Mg2Co11In7 [P2/m] was studied in PBE, where its average volume per atom equals 15.8 Å³ per atom. Within PBEsol, CoCuGe2 [Pmn2_1] (-1% (100) biaxial strain) is found to have an average volume per atom of 13.4 Å³ per atom.